formula; system; functional; remark; ²⁷Al isotropic hyperfine coupling constant [MHz]; axial part b of the aluminum-27 hyperfine interaction (A∥ = A_iso + 2b) [MHz]
wurtzite aluminum nitride; Co_Al, charge 0, spin 2, about Cs symmetry, nucleus: Al with 4 N at 1.88 to 1.90 Å, 3.13 Å from the atom with the most spin, mean of 2 alike; HSE06; the isotropic part lacks core polarization; 1.06; 0.62
sapphire (alumina); Ru_i, charge +1, spin 1/2, about Ci symmetry, nucleus: Al with 6 O at 1.84 to 1.97 Å, 3.67 Å from the atom with the most spin, mean of 2 alike; DD-PBE0 on HSE06 geometries; the isotropic part lacks core polarization; 1.49; 0.39